Within WC, Ga3Al2P5 (Cm) (-1% uniaxial strain along [100]) is found to have a computed Eg of 1.3 eV.